SevenNet-0 (machine-learned potential) run on ordered Mg₀.₅Zn₂.₅Sb₂ (#111), at 4.5 GPa finished: volume = 24.3 Å^3/atom
GGA-PBEsol run on ordered EuCd₀.₅Zn₀.₅ (#123), at 1 GPa finished: maximum atom-resolved spin moment = 6.556 Bohr magnetons
PBE+D3(BJ) run on As2Se3 (C2/m), +4.5% biaxial strain in the (100) plane, other dimensions held finished: strain-induced change in total energy = 28.14 meV per atom, ⟨σ_∥⟩ (tension positive) = 3.921 GPa
SevenNet-l3i5+D3(BJ) (machine-learned potential) run on ordered Cd₀.₅Hg₀.₅Se (#115) finished: minimum optical phonon frequency ω_min at the Γ point (imaginary modes negative) = 23.38 cm^-1